Q: What does DFT (r2SCAN) give for Ag3 Mg5 in I4/mmm, no. 139?
A: The reflectance (450 nm) is 80 %, the reflectance (550 nm) is 81 %, the reflectance (633 nm) is 79 % and the reflectance (650 nm) is 77 %.

Task: estimate the DFT (r2SCAN) result for Ba3 O7 Ru1 in P4/mbm, no. 127.
Answer: reflectance (450 nm) 39 %, reflectance (550 nm) 29 %, reflectance (633 nm) 30 % and reflectance (650 nm) 33 %

Task: estimate the r2SCAN+rVV10 result for Ag1 Bi1 In1 in F-43m, no. 216.
Answer: reflectance (450 nm) 68 %, reflectance (550 nm) 70 %, reflectance (633 nm) 78 % and reflectance (650 nm) 79 %

Q: What does DFT (r2SCAN) give for NbRh2Cu in P4/mmm?
A: The reflectance (450 nm) is 66 %, the reflectance (550 nm) is 65 %, the reflectance (633 nm) is 62 % and the reflectance (650 nm) is 62 %.

Task: estimate the DFT (r2SCAN) result for Mo2 Nb1 W3 in Imma, no. 74.
Answer: reflectance (450 nm) 55 %, reflectance (550 nm) 55 %, reflectance (633 nm) 59 % and reflectance (650 nm) 60 %

Task: estimate the DFT (r2SCAN) result for Mo2 Si1 V1 in Ama2, no. 40.
Answer: reflectance (450 nm) 59 %, reflectance (550 nm) 60 %, reflectance (633 nm) 62 % and reflectance (650 nm) 61 %

Task: estimate the DFT (r2SCAN) result for Cu1 Ni1 Zn2 in Pmmn, no. 59.
Answer: reflectance (450 nm) 53 %, reflectance (550 nm) 51 %, reflectance (633 nm) 60 % and reflectance (650 nm) 62 %

Task: estimate the DFT (r2SCAN) result for Nb12 Pt1 Zn3 in Pmmm, no. 47.
Answer: reflectance (450 nm) 62 %, reflectance (550 nm) 62 %, reflectance (633 nm) 64 % and reflectance (650 nm) 64 %

Task: estimate the DFT (r2SCAN) result for SrCaAg4 in Imm2.
Answer: reflectance (450 nm) 68 %, reflectance (550 nm) 72 %, reflectance (633 nm) 66 % and reflectance (650 nm) 65 %

Q: What does DFT (r2SCAN) give for Au1 Ba2 Pd6 Sb1 in C2/m, no. 12?
A: The reflectance (450 nm) is 51 %, the reflectance (550 nm) is 54 %, the reflectance (633 nm) is 52 % and the reflectance (650 nm) is 52 %.

Q: What does DFT (r2SCAN) give for Al6 Cu2 Ni1 in Immm, no. 71?
A: The reflectance (450 nm) is 51 %, the reflectance (550 nm) is 24 %, the reflectance (633 nm) is 72 % and the reflectance (650 nm) is 79 %.

Task: estimate the DFT (r2SCAN) result for Ag2 Sc1 Si2 in I4/mmm, no. 139.
Answer: reflectance (450 nm) 46 %, reflectance (550 nm) 52 %, reflectance (633 nm) 53 % and reflectance (650 nm) 54 %